Computed values

Q: What does DFT-r2SCAN give for Mn₂SiSe₄ olivine?
A: The phonon free energy at 50 K is 31 meV atom⁻¹, the phonon free energy at 100 K is 26 meV atom⁻¹, the phonon free energy at 200 K is 5 meV atom⁻¹, the phonon free energy at 298 K is -26 meV atom⁻¹, the phonon free energy at 600 K is -166 meV atom⁻¹ and the phonon free energy at 1000 K is -410 meV atom⁻¹.

Task: estimate the DFT-r2SCAN result for tetragonal NbP₂S₈ (P-4n2).
Answer: phonon free energy at 50 K 52 meV atom⁻¹, phonon free energy at 100 K 49 meV atom⁻¹, phonon free energy at 200 K 36 meV atom⁻¹, phonon free energy at 298 K 13 meV atom⁻¹, phonon free energy at 600 K -93 meV atom⁻¹ and phonon free energy at 1000 K -291 meV atom⁻¹

Task: estimate the r²SCAN+U result for monoclinic BaMn₂FeSi₂O₉ (C2).
Answer: phonon free energy at 50 K 76 meV atom⁻¹, phonon free energy at 100 K 75 meV atom⁻¹, phonon free energy at 200 K 66 meV atom⁻¹, phonon free energy at 298 K 50 meV atom⁻¹, phonon free energy at 600 K -33 meV atom⁻¹ and phonon free energy at 1000 K -196 meV atom⁻¹

Q: What does DFT-r2SCAN give for monoclinic Au₃O₄ (P2₁/c)?
A: The phonon free energy at 50 K is 56 meV atom⁻¹, the phonon free energy at 100 K is 53 meV atom⁻¹, the phonon free energy at 200 K is 39 meV atom⁻¹, the phonon free energy at 298 K is 17 meV atom⁻¹, the phonon free energy at 600 K is -88 meV atom⁻¹ and the phonon free energy at 1000 K is -283 meV atom⁻¹.

Task: estimate the r²SCAN+U result for CoInF5 (C2/c).
Answer: phonon free energy at 50 K 48 meV atom⁻¹, phonon free energy at 100 K 46 meV atom⁻¹, phonon free energy at 200 K 32 meV atom⁻¹, phonon free energy at 298 K 9 meV atom⁻¹, phonon free energy at 600 K -100 meV atom⁻¹ and phonon free energy at 1000 K -303 meV atom⁻¹

Task: estimate the DFT-r2SCAN result for hexagonal InGaS₃ (P6₁).
Answer: phonon free energy at 50 K 39 meV atom⁻¹, phonon free energy at 100 K 35 meV atom⁻¹, phonon free energy at 200 K 18 meV atom⁻¹, phonon free energy at 298 K -9 meV atom⁻¹, phonon free energy at 600 K -132 meV atom⁻¹ and phonon free energy at 1000 K -355 meV atom⁻¹

Task: estimate the DFT-r2SCAN result for Ca6RuO8 (Fm-3m).
Answer: phonon free energy at 50 K 59 meV atom⁻¹, phonon free energy at 100 K 58 meV atom⁻¹, phonon free energy at 200 K 50 meV atom⁻¹, phonon free energy at 298 K 34 meV atom⁻¹, phonon free energy at 600 K -52 meV atom⁻¹ and phonon free energy at 1000 K -224 meV atom⁻¹

Q: What does DFT-r2SCAN give for tetragonal Sm₃Si₆N₁₁ (P4bm)?
A: The phonon free energy at 50 K is 96 meV atom⁻¹, the phonon free energy at 100 K is 95 meV atom⁻¹, the phonon free energy at 200 K is 89 meV atom⁻¹, the phonon free energy at 298 K is 77 meV atom⁻¹, the phonon free energy at 600 K is 12 meV atom⁻¹ and the phonon free energy at 1000 K is -126 meV atom⁻¹.

Task: estimate the r²SCAN+U result for trigonal TiGeMoO₆ (P-31c).
Answer: phonon free energy at 50 K 73 meV atom⁻¹, phonon free energy at 100 K 72 meV atom⁻¹, phonon free energy at 200 K 66 meV atom⁻¹, phonon free energy at 298 K 53 meV atom⁻¹, phonon free energy at 600 K -21 meV atom⁻¹ and phonon free energy at 1000 K -175 meV atom⁻¹

Q: What does r²SCAN+rVV10 give for trigonal CsKNaSb (P-3m1)?
A: The phonon free energy at 50 K is 15 meV atom⁻¹, the phonon free energy at 100 K is 6 meV atom⁻¹, the phonon free energy at 200 K is -28 meV atom⁻¹, the phonon free energy at 298 K is -73 meV atom⁻¹, the phonon free energy at 600 K is -256 meV atom⁻¹ and the phonon free energy at 1000 K is -559 meV atom⁻¹.

Q: What does r²SCAN+U give for orthorhombic MgMnO₃ (Pnma)?
A: The phonon free energy at 50 K is 76 meV atom⁻¹, the phonon free energy at 100 K is 75 meV atom⁻¹, the phonon free energy at 200 K is 70 meV atom⁻¹, the phonon free energy at 298 K is 58 meV atom⁻¹, the phonon free energy at 600 K is -13 meV atom⁻¹ and the phonon free energy at 1000 K is -161 meV atom⁻¹.

Task: estimate the r²SCAN+U result for NiSb2O6 (P42/mnm).
Answer: phonon free energy at 50 K 75 meV atom⁻¹, phonon free energy at 100 K 74 meV atom⁻¹, phonon free energy at 200 K 67 meV atom⁻¹, phonon free energy at 298 K 54 meV atom⁻¹, phonon free energy at 600 K -22 meV atom⁻¹ and phonon free energy at 1000 K -177 meV atom⁻¹

Q: What does r²SCAN+U give for Sr2ScMoO6 (P21/c)?
A: The phonon free energy at 50 K is 58 meV atom⁻¹, the phonon free energy at 100 K is 57 meV atom⁻¹, the phonon free energy at 200 K is 46 meV atom⁻¹, the phonon free energy at 298 K is 27 meV atom⁻¹, the phonon free energy at 600 K is -69 meV atom⁻¹ and the phonon free energy at 1000 K is -252 meV atom⁻¹.

Q: What does r²SCAN+rVV10 give for BaGa2As2 (P21/c)?
A: The phonon free energy at 50 K is 25 meV atom⁻¹, the phonon free energy at 100 K is 20 meV atom⁻¹, the phonon free energy at 200 K is -3 meV atom⁻¹, the phonon free energy at 298 K is -38 meV atom⁻¹, the phonon free energy at 600 K is -187 meV atom⁻¹ and the phonon free energy at 1000 K is -445 meV atom⁻¹.

Q: What does DFT-r2SCAN give for rhombohedral K₂Ta₄O₁₁ (R-3c)?
A: The phonon free energy at 50 K is 66 meV atom⁻¹, the phonon free energy at 100 K is 64 meV atom⁻¹, the phonon free energy at 200 K is 55 meV atom⁻¹, the phonon free energy at 298 K is 38 meV atom⁻¹, the phonon free energy at 600 K is -51 meV atom⁻¹ and the phonon free energy at 1000 K is -224 meV atom⁻¹.

Task: estimate the DFT-r2SCAN result for tetragonal La₃Ge₆N₁₁ (P4bm).
Answer: phonon free energy at 50 K 73 meV atom⁻¹, phonon free energy at 100 K 72 meV atom⁻¹, phonon free energy at 200 K 62 meV atom⁻¹, phonon free energy at 298 K 46 meV atom⁻¹, phonon free energy at 600 K -39 meV atom⁻¹ and phonon free energy at 1000 K -206 meV atom⁻¹

Task: estimate the DFT-r2SCAN result for tetragonal LuCu₂Si₂ (I4/mmm).
Answer: phonon free energy at 50 K 40 meV atom⁻¹, phonon free energy at 100 K 37 meV atom⁻¹, phonon free energy at 200 K 21 meV atom⁻¹, phonon free energy at 298 K -5 meV atom⁻¹, phonon free energy at 600 K -125 meV atom⁻¹ and phonon free energy at 1000 K -343 meV atom⁻¹

Task: estimate the DFT-r2SCAN result for monoclinic Sn₂OF₅ (C2/m).
Answer: phonon free energy at 50 K 52 meV atom⁻¹, phonon free energy at 100 K 49 meV atom⁻¹, phonon free energy at 200 K 35 meV atom⁻¹, phonon free energy at 298 K 12 meV atom⁻¹, phonon free energy at 600 K -96 meV atom⁻¹ and phonon free energy at 1000 K -297 meV atom⁻¹

Task: estimate the DFT-r2SCAN result for hexagonal NbMnSi (P-62m).
Answer: phonon free energy at 50 K 47 meV atom⁻¹, phonon free energy at 100 K 45 meV atom⁻¹, phonon free energy at 200 K 34 meV atom⁻¹, phonon free energy at 298 K 14 meV atom⁻¹, phonon free energy at 600 K -88 meV atom⁻¹ and phonon free energy at 1000 K -282 meV atom⁻¹

Q: What does DFT-r2SCAN give for hexagonal Mg₂Sn₃O₈ (P6₃mc)?
A: The phonon free energy at 50 K is 70 meV atom⁻¹, the phonon free energy at 100 K is 69 meV atom⁻¹, the phonon free energy at 200 K is 62 meV atom⁻¹, the phonon free energy at 298 K is 48 meV atom⁻¹, the phonon free energy at 600 K is -31 meV atom⁻¹ and the phonon free energy at 1000 K is -190 meV atom⁻¹.

Q: What does DFT-r2SCAN give for rocksalt YAs?
A: The phonon free energy at 50 K is 28 meV atom⁻¹, the phonon free energy at 100 K is 24 meV atom⁻¹, the phonon free energy at 200 K is 5 meV atom⁻¹, the phonon free energy at 298 K is -25 meV atom⁻¹, the phonon free energy at 600 K is -162 meV atom⁻¹ and the phonon free energy at 1000 K is -404 meV atom⁻¹.

Q: What does r²SCAN+rVV10 give for orthorhombic RbSrCl₃ (Pnma)?
A: The phonon free energy at 50 K is 20 meV atom⁻¹, the phonon free energy at 100 K is 12 meV atom⁻¹, the phonon free energy at 200 K is -17 meV atom⁻¹, the phonon free energy at 298 K is -57 meV atom⁻¹, the phonon free energy at 600 K is -226 meV atom⁻¹ and the phonon free energy at 1000 K is -510 meV atom⁻¹.

Q: What does r²SCAN+U give for rhombohedral Mn₃TeO₆ (R-3)?
A: The phonon free energy at 50 K is 63 meV atom⁻¹, the phonon free energy at 100 K is 62 meV atom⁻¹, the phonon free energy at 200 K is 52 meV atom⁻¹, the phonon free energy at 298 K is 35 meV atom⁻¹, the phonon free energy at 600 K is -54 meV atom⁻¹ and the phonon free energy at 1000 K is -227 meV atom⁻¹.

Q: What does DFT-r2SCAN give for KN5 (Pnma)?
A: The phonon free energy at 50 K is 108 meV atom⁻¹, the phonon free energy at 100 K is 105 meV atom⁻¹, the phonon free energy at 200 K is 91 meV atom⁻¹, the phonon free energy at 298 K is 70 meV atom⁻¹, the phonon free energy at 600 K is -20 meV atom⁻¹ and the phonon free energy at 1000 K is -187 meV atom⁻¹.